[r²SCAN+U+rVV10] VSiF7 (P-3): density = 2.67 g/cm³, energy above competing phases = 71 meV/atom
[r²SCAN] Ga5TiO4 (P-1): density = 5.06 g/cm³, energy above competing phases = 64 meV/atom, cohesive energy = 4.67 eV/atom, states at Fermi level = 0.06 per eV per atom
[r²SCAN] LaCoGa6 (P4/mmm): density = 7.15 g/cm³, energy above competing phases = 15 meV/atom, cohesive energy = 3.64 eV/atom, states at Fermi level = 0.38 per eV per atom
[r²SCAN+U] BiNi2ScO6 (Pmc21): density = 7.35 g/cm³, energy above competing phases = 85 meV/atom, states at Fermi level = 0.21 per eV per atom
[r²SCAN] HfNbMn2 (Fm-3m), no spin: density = 10.70 g/cm³, cohesive energy = 4.77 eV/atom, states at Fermi level = 1.057 per eV per atom
[r²SCAN+rVV10] Bi2AlO5 (Pmc21): density = 8.24 g/cm³, cohesive energy = 4.75 eV/atom
[r²SCAN+rVV10] In3NbS6 (Cm): density = 4.70 g/cm³, energy above competing phases = 15 meV/atom, cohesive energy = 4.22 eV/atom
[r²SCAN] Sr3Nb4O12 (Im-3): density = 5.37 g/cm³, energy above competing phases = 2 meV/atom, cohesive energy = 6.56 eV/atom, states at Fermi level = 0.20 per eV per atom
[PBEsol] Co5Rh6Al5 (Pmma): density = 8.77 g/cm³, states at Fermi level = 0.42 per eV per atom
[r²SCAN] Ag2ZnRuO4 (C2/m): density = 7.29 g/cm³, energy above competing phases = 14 meV/atom, cohesive energy = 4.01 eV/atom
[r²SCAN] GaNbO2 (P-6m2): density = 6.63 g/cm³, energy above competing phases = 74 meV/atom, cohesive energy = 5.76 eV/atom, states at Fermi level = 0.12 per eV per atom
[r²SCAN] MnIr2B2 (P-3m1): density = 13.06 g/cm³, energy above competing phases = 117 meV/atom, cohesive energy = 6.21 eV/atom, states at Fermi level = 0.46 per eV per atom
[r²SCAN] ZrMoO4 (I41md): density = 5.73 g/cm³, energy above competing phases = 121 meV/atom, cohesive energy = 6.59 eV/atom, states at Fermi level = 0.18 per eV per atom
[r²SCAN] Ti2MoN4 (P63/mmc): density = 5.17 g/cm³, cohesive energy = 6.05 eV/atom
[r²SCAN] Ta6Re4Au (I4/mmm): density = 18.37 g/cm³, energy above competing phases = 71 meV/atom, cohesive energy = 7.74 eV/atom, states at Fermi level = 0.43 per eV per atom
[r²SCAN] GeRuO3 (C2/c): density = 6.50 g/cm³, energy above competing phases = 344 meV/atom, cohesive energy = 4.84 eV/atom, states at Fermi level = 0.06 per eV per atom
[r²SCAN+rVV10] TiTeF8 (Pca21): density = 3.71 g/cm³, energy above competing phases = 4 meV/atom, cohesive energy = 4.41 eV/atom
[r²SCAN+rVV10] Bi2NiSiS6 (P-1): density = 5.46 g/cm³, energy above competing phases = 86 meV/atom, cohesive energy = 3.80 eV/atom
[r²SCAN] BaY3InSi2 (Pmmm): density = 4.79 g/cm³, energy above competing phases = 50 meV/atom, cohesive energy = 4.43 eV/atom, states at Fermi level = 0.44 per eV per atom
[r²SCAN] Ni3Bi2S2 (C2/m): density = 8.48 g/cm³, energy above competing phases = -10 meV/atom, cohesive energy = 3.81 eV/atom, states at Fermi level = 0.29 per eV per atom; vs experiment: Ni3Bi2S2 (parkerite, Pmc21): density = 8.4 g/cm³
[r²SCAN+U] FeF5 (I41md): density = 3.43 g/cm³
[r²SCAN+rVV10] Na4CdO3 (P21/c): density = 3.65 g/cm³, energy above competing phases = 21 meV/atom, cohesive energy = 3.17 eV/atom
[r²SCAN+rVV10] Co2BPSe6 (Pmn21): density = 5.85 g/cm³, energy above competing phases = 168 meV/atom, cohesive energy = 3.75 eV/atom, states at Fermi level = 0.22 per eV per atom
[r²SCAN+U] NiAl3O4(OH)4 (P-1): density = 3.78 g/cm³, energy above competing phases = 19 meV/atom